First-principles data

RuAl₅ (I4/mcm), Pd(Ru), on 1 of 8 sublattice sites by MVS => electronic density of states near the Fermi level (within about 0.4 eV) 0.355 states/eV per atom
In₂AlPAs₂ (I-4m2) by PET-OMAD-S (machine-learned potential) => heat of formation -0.3 eV per atom
Ti12NiAl3 (P4/mmm), neutral Ti vacancy (site 4 of 5), 32-atom cell by r2SCAN meta-GGA => average outward displacement of the defect's nearest neighbors -0.081 Å, maximum change in position of a host atom 0.496 Å
PtPd₅Ag₄ (P4/mmm), Oᵢ×, 40-atom simulation cell by r2SCAN meta-GGA => maximum change in position of a host atom 0.218 Å
germanium oxide (GeO₂) (Ama2) by DFT-LDA => calculated largest energy gap near the Fermi level 4.032 eV, calculated HOMO-LUMO gap 4.032 eV; vs experiment: GeO2 (rutile, P42/mnm): band gap = 4.68 eV
Bi₅SbS₂Te₇ (Cm), sheet, layer count 1 by HISS => calculated band gap 1.5 eV
Na6OTe2 (P-3m1) by HSE06 hybrid DFT => atomic volume 23 A^3/atom
ordered K₀.₅Na₀.₅CuTe(11-20) (P-3m1), t_film = 8.8 Å by HSE06 hybrid DFT => γ_surf 0.4 J/m^2
Sr₄MoVO₈ (Cmmm), v(O)× (next to 1 V), 28 atoms per supercell, pure elements as reference by r2SCAN meta-GGA => formation enthalpy 5.5 eV
CaOCl (C2/m), sheet, layer count 3 by rVV10 => harmonic mean of the directional hole effective masses 1.736 m₀
ZrTa4C3 (P63/mmc), Hf substituting for Zr, 25% Hf by DFT (PBEsol) => electronic density of states near the Fermi level (within about 0.4 eV) 0.506 states/eV per atom
Ag₃In (C2/m), V(Ag)× (site 1 of 3), 32-atom simulation cell by r2SCAN meta-GGA => electronic density of states near the Fermi level (within about 0.4 eV) 0.314 states/eV per atom
Pd₂AuIn (P4/mmm) by r2SCAN meta-GGA => electronic density of states near the Fermi level (within about 0.4 eV) 0.206 states/eV per atom
Ca₅Ag(1 1 0) (P4/mmm), t_film = 5.3 Å by DFT-LDA (remark: doubtful: it includes the strain energy of another functional's geometry) => γ_surf 0.7 J/m^2
LaSc₂Ga₂(1 0 0) (I4/mmm), t_film = 4.4 Å by r2SCAN meta-GGA => γ_surf 1.2 J/m^2
SrCaSn (P31m), V(Sn)× (next to 6 Ca and 3 Sr), 27-atom simulation cell by r2SCAN meta-GGA => total magnetization of the cell 1.915 Bohr magnetons, max. atomic spin moment m_s 0.032 Bohr magnetons
CoCrAs₂ (Pmn2₁) by MACE-MPA-0 (machine-learned potential) => atomic volume 14 A^3/atom
molybdenum diphosphide (MoP₂) (Cmc2₁), Mo-site vanadium, on 1 of 12 sublattice sites by OFR2 (remark: doubtful: it includes the strain energy of another functional's geometry) => substitution energy E_sub -0.1 eV
YAlGeO₅ (Pbam), Zn(Al), on 1 of 4 sublattice sites by r2SCAN meta-GGA => calculated largest energy gap near the Fermi level 3.608 eV, calculated HOMO-LUMO gap 0.025 eV
As₂S₂Se, P(As) (site 2 of 2) in a sheet, on 1 of 8 sublattice sites by r2SCAN meta-GGA (remark: doubtful) => valence band maximum below the vacuum level 5.8 eV
Pt₅PdSe₁₂ (C2/m) by rMGGAC => electronic density of states near the Fermi level (within about 0.4 eV) 0.136 states/eV per atom
RhPtNi₂ (P4mm) by mBEEF (remark: doubtful: it includes the strain energy of another functional's geometry) => heat of formation 0.0 eV per atom
ordered Ta₀.₂Nb₀.₈Mo (P4/mmm) by SevenNet-l3i5 (machine-learned potential) => heat of formation -0.2 eV per atom
PtSbAs(0 1 0) (P2₁/c), t_film = 9.4 Å by BEEF-vdW (remark: doubtful: it includes the strain energy of another functional's geometry) => γ_surf 0.9 J/m^2